Calculated properties

DFT-r2SCAN predicts that V6FeGe (space group #200) has a bulk modulus of 186 GPa. ensemble Monte Carlo (on r2SCAN's valleys corrected by HSE06) predicts that CsKSe3 (space group Cmc21) has a fall of the electrons' velocity between the field of its maximum and twice that field of 12 %, a maximum drift velocity of electrons of 0.65 10⁷ cm/s, a field at which electrons reach 90% of their maximum velocity of 120 kV/cm, an electron mobility along the field by Monte Carlo of 66 cm²/(V s), a mean energy of electrons at 100 kV/cm of 0.078 eV and a mean velocity of electrons over their first 50 nm at 100 kV/cm of 0.52 10⁷ cm/s. DFT-r2SCAN gives Pr8Ru3Ir2 (space group #12) (remark: 4f moments left out) a net magnetic moment of 0.0 μB/atom. an optimally tuned hybrid (PBE-based) predicts that Ba(SH)Br (space group #186) has a tuned share of exact exchange at short range of 40.5 % and a spread of the Wannier function that it's tuned on of 4.89 Å².